Crystal & Case & Functional & Remark & Hf 4f7/2 binding energy shift relative to the substrate peak [eV] & Hf 4f7/2 core-level shift excluding final-state screening, relative to the same line of the substrate [eV] & Core-hole screening contribution to the Hf 4f7/2 BE shift relative to the substrate signal [eV] \\
\hline
am-HfO$_2$ with a surface OH concentration of 6.7 per nm² & surface Hf atom (bonded to 6 O, and to Cl of the adsorbate; 3.1 Å below the adsorbate-free surface's top heavy atom) beside intact adsorbed SiCl4, adsorption density 0.84 nm⁻² & r²SCAN ΔSCF on r²SCAN+rVV10 geometries & its lab check passed, but had no case like this; one small patch, and a learned potential made the glass; at best metastable, as a reacted form is lower; less sure for a transition metal in a compound & 0.56 & 0.53 & 0.03 \\